Simulation summary

formula; symmetry; system; functional; remark; result
Sc2Ge2Te5; P-3m1; -1.2% biaxial strain in the (0001) plane; DFT-LDA; -; atomic volume 26.7 Å³/atom
Br1 P1 Tl2; #123; -; SevenNet-0 (machine-learned potential); -; lowest zone-center optical phonon frequency (negative if imaginary) -90.62 1/cm
Br2 Lu1 O2 Sc1; #99; biaxially strained by -3.6% in the (001) plane; PBE+D3(BJ); -; "unit cell dimension a 3.537 Å; unit cell dimension c 8.526 Å; volumetric mass density 6.411 g/cm3; mean nearest-neighbor separation 2.388 Å; shortest Sc nearest-neighbour distance 2.062 Å; d_max from Sc to its first coordination shell 2.062 Å"
NbZrGe2O8; Pmm2; -; PBE+D3(BJ); -; atomic volume 10.7 Å³/atom
InB5N6; P-6m2; -; PBE+D3(BJ); doubtful; ΔEf 0.47 eV per atom
Hf1 O8 Sn3; #47; under an applied pressure of 1.5 GPa; GGA-PBEsol; -; hole effective mass (harmonic mean over directions) 0.970 m0
ordered GaP0.4As0.4Sb0.2; #160; -; PBE+D3(BJ); -; computed band-gap energy 0.00 eV
Ni1 Si2; #225; uniaxial strain ε = -3% along [110]; GFN1-xTB (tight binding); without LO-TO splitting; highest Γ-point phonon frequency 243 1/cm